r2SCAN+U predicts that hexagonal Lu2CuFeO5 [P-6m2, no. 187] has a K_0 of 160 GPa.
r2SCAN+D4 gives tetragonal Cd2SeI2 [I-4m2, no. 119] a K_0 of 16 GPa.
r2SCAN predicts that tetragonal FeRu5Al4 [P4/mmm, no. 123] has a K_0 of 224 GPa.
r2SCAN+rVV10 gives monoclinic Ag2GeMo2S3 [Pm, no. 6] a K_0 of 101 GPa.
r2SCAN gives orthorhombic Zr3TiB8 [Fmmm, no. 69] a K_0 of 245 GPa.
r2SCAN gives cubic Pd7Ge [Fm-3m, no. 225] a K_0 of 182 GPa.
r2SCAN predicts that Hf3InN [Cmcm] has a K_0 of 149 GPa.
PBEsol gives CoBe3O [P-4m2] a K_0 of 182 GPa.
r2SCAN+U predicts that Mo2O(PO4) [I41/amd] has a K_0 of 169 GPa.
r2SCAN predicts that rhombohedral AlTiN2 [R-3m, no. 166] has a K_0 of 281 GPa.
r2SCAN predicts that TiVS2 [P63/mmc] has a K_0 of 106 GPa.
r2SCAN+rVV10 gives orthorhombic KTlBr4 [Pnna, no. 52] a K_0 of 14 GPa.